Task: estimate the r2SCAN+rVV10 result for Ta(NtBu)(NEt2)3 adsorbed on amorphous InGaZnO4 with 6.9 OH per nm² (intact molecule, surface coverage 0.43 nm^-2) (remark: not checked against measurements; one small patch, and a learned potential made the glass; the surface is metastable, as it has a lower form; a bond of the surface opens).
Answer: ΔE$_{ads}$ (negative means binding) -1.70 eV

Q: What does rev-vdW-DF2 give for CH$_3$NCO* on Ru(10$\bar{1}$1) (remark: this method missed its lab check)?
A: The binding energy to the surface (negative if bound) is -2.19 eV and the reaction energy of formation from gaseous CH$_4$, NH$_3$, H$_2$O and H$_2$ is 1.50 eV.

Q: What does ωB97M-V//r2SCAN+rVV10 give for SiMe3(OH) adsorbed on bare anatase TiO2(101) (coverage 0.86 per nm², intact) (remark: not checked against measurements)?
A: The ΔE$_{ads}$ (negative means binding) is -1.37 eV.

Task: estimate the RPBE//rev-vdW-DF2 result for SiClI$_3$* on Si-terminated TiSi$_2$(021) (C49 phase, cell with a < c < b) (remark: the same calculation in rev-vdW-DF2 missed its lab check; some starts fell apart, so it may be short-lived).
Answer: binding energy to the surface (negative if bound) 0.29 eV and reaction energy of formation from gaseous HCl, SiH$_4$, HI and H$_2$ -2.10 eV

Q: What does r2SCAN+rVV10 give for GaI$_3$ on the bare copper (111) surface (intact molecule, surface coverage 1.14 nm^-2) (remark: this method missed its lab check; partly dissociated, with a bond stretched by over 18%; counts from the monomer, though the vapour can be largely dimers; at best metastable, as a reacted form is lower in r2SCAN+rVV10)?
A: The ΔE$_{ads}$ (negative means binding) is -2.98 eV.

Q: What does RPA+rSE@PBEsol//r2SCAN+rVV10 give for SiMe3(NMe2) adsorbed on bare α-quartz SiO2(0001), closed by siloxane bridges (intact molecule, surface coverage 0.70 nm^-2) (remark: not checked against measurements)?
A: The ΔE$_{ads}$ (negative means binding) is -0.46 eV.

Task: estimate the rev-vdW-DF2//r2SCAN+rVV10 result for Pt(MeCp)Me3 adsorbed on hydroxylated rutile SnO2(110), with 4.7 terminal OH and 4.7 bridging OH per nm² (intact molecule, surface coverage 0.78 nm^-2) (remark: not checked against measurements; the gap nearly closes, so it's sensitive to the cell and method; depends on the slab's thickness).
Answer: ΔE$_{ads}$ (negative means binding) -0.56 eV

Q: What does r2SCAN+rVV10//rev-vdW-DF2 give for adsorbed MoOF on Mo(110) with preadsorbed N at 7.1 atoms/nm² (1.12 nm² surface supercell) (remark: the same calculation in rev-vdW-DF2 missed its lab check on clean surfaces; the layer rearranges into a higher form than its reference, and a lower one may exist)?
A: The binding energy to the surface (negative if bound) is -4.98 eV and the change in adsorption energy relative to the clean surface (positive = weaker binding) is 0.59 eV.

Q: What does HSE06-D3//r2SCAN+rVV10 give for MeSO3H adsorbed on amorphous Al2O3 with 7.2 OH per nm² (coverage 0.90 per nm², intact) (remark: not checked against measurements; one small patch, and a learned potential made the glass; the surface is metastable, as it has a lower form; at best metastable, as a reacted form is lower in r2SCAN+rVV10)?
A: The ΔE$_{ads}$ (negative means binding) is -1.45 eV.

Task: estimate the RPA@PBEsol//r2SCAN+rVV10 result for ZnEt2 adsorbed on hydroxylated monoclinic HfO2(-111), with 2.3 terminal OH and 2.3 bridging OH per nm² (intact molecule, surface coverage 0.76 nm^-2) (remark: not checked against measurements).
Answer: ΔE$_{ads}$ (negative means binding) -1.25 eV

Q: What does vdW-DF2 give for benzene adsorbed on bare TiN(100) (coverage 0.86 per nm², intact) (remark: the same calculation in r2SCAN+rVV10 missed its lab check)?
A: The ΔE$_{ads}$ (negative means binding) is -0.52 eV.

Q: What does ωB97M-V//r2SCAN+rVV10 give for CF$_2$ adsorbed on H-terminated Si(111), with one H on each top Si atom (intact molecule, surface coverage 0.87 nm^-2) (remark: not checked against measurements; at best metastable, as a reacted form is lower in r2SCAN+rVV10)?
A: The ΔE$_{ads}$ (negative means binding) is -0.12 eV.